Computed values

[r²SCAN on r²SCAN+rVV10 geometries] compacted SiO₂ glass, one NO molecule, at one cell's bottleneck, in a ring of 10 Si and 10 O atoms, centred 2.04 Å from the nearest atom of the undisturbed glass, closest contact N to O 2.23 Å (remark: not checked against measurements; the glass is a bond-switching model; the search can miss sites where the gas takes an electron or reacts): barrier to permeation (highest point of the easiest path through the glass, relative to the free gas) = 1.79 eV, barrier to diffusion (highest point of the easiest path through the glass, relative to the lowest site) = 1.70 eV
[r²SCAN+rVV10] La₂Si₂O₇ in the amorphous state, one Kr atom, at one cell's bottleneck, in a ring of 5 La, 1 Si and 6 O atoms, centred 1.79 Å from the nearest atom of the undisturbed glass, closest contact Kr to O 2.61 Å (remark: not checked against measurements; a learned potential made the glass; bonds of the glass change; the energy may include a settling of the glass; a lower path may be missing): barrier to permeation (highest point of the easiest path through the glass, relative to the free gas) = 3.72 eV, barrier to diffusion (highest point of the easiest path through the glass, relative to the lowest site) = 3.35 eV, zero-point correction to the barrier to permeation = 0.02 eV
[r²SCAN on r²SCAN+rVV10 geometries] As₂Se₃ in the amorphous state, one CO2 molecule, at one supercell's bottleneck, with a closest O–Se contact of 3.04 Å and its centre 1.62 Å from the nearest atom of the empty host (remark: not checked against measurements; a learned potential made the glass): barrier to permeation (highest point of the easiest path through the glass, relative to the free gas) = 0.70 eV, barrier to diffusion (highest point of the easiest path through the glass, relative to the lowest site) = 0.79 eV
[rev-vdW-DF2 on r²SCAN+rVV10 geometries] Sc₂O₃ in the amorphous state, one N2 molecule, at one cell's bottleneck, in a ring of 5 Sc and 5 O atoms, centred 1.63 Å from the nearest atom of the undisturbed glass, closest contact N to O 2.22 Å (remark: not checked against measurements; a learned potential made the glass; bonds of the glass change; for the intact gas, which may also react with the glass; a lower path may be missing): barrier to permeation (highest point of the easiest path through the glass, relative to the free gas) = 4.62 eV, barrier to diffusion (highest point of the easiest path through the glass, relative to the lowest site) = 2.72 eV
[PBE0-D3(BJ) on r²SCAN+rVV10 geometries] Na₂Si₂O₅ in the amorphous state, one Ar atom, at one cell's bottleneck, in a ring of 2 Na, 4 Si and 6 O atoms, centred 2.14 Å from the nearest atom of the undisturbed glass, closest contact Ar to O 2.58 Å (remark: not checked against measurements; a learned potential made the glass): barrier to permeation (highest point of the easiest path through the glass, relative to the free gas) = 1.67 eV, barrier to diffusion (highest point of the easiest path through the glass, relative to the lowest site) = 1.91 eV
[rev-vdW-DF2 on r²SCAN+rVV10 geometries] amorphous MgSiO3, one He atom (remark: not checked against measurements; a learned potential made the glass): barrier to permeation (highest point of the easiest path through the glass, relative to the free gas, median over 5 cells) = 1.06 eV, barrier to diffusion (highest point of the easiest path through the glass, relative to the lowest site, median over 5 cells) = 1.00 eV
[PBE0-D3(BJ) on r²SCAN+rVV10 geometries] Nb₂O₅ in the amorphous state, one triplet O2 molecule (remark: not checked against measurements; a learned potential made the glass; the search can miss sites where the gas takes an electron or reacts; in some cells what the saddle joins is unconfirmed, or the top is approximate, as no saddle converged, or a lower path may be missing): barrier to permeation (highest point of the easiest path through the glass, relative to the free gas, median over 5 cells) = 1.66 eV
[r²SCAN+rVV10] TiSi₂O₆ in the amorphous state, one triplet O2 molecule, at one cell's bottleneck, in a ring of 3 Ti, 3 Si and 6 O atoms, centred 2.09 Å from the nearest atom of the undisturbed glass, closest contact O to O 2.54 Å (remark: not checked against measurements; a learned potential made the glass; the search can miss sites where the gas takes an electron or reacts): barrier to permeation (highest point of the easiest path through the glass, relative to the free gas) = 0.73 eV, barrier to diffusion (highest point of the easiest path through the glass, relative to the lowest site) = 1.05 eV, zero-point correction to the barrier to permeation = 0.05 eV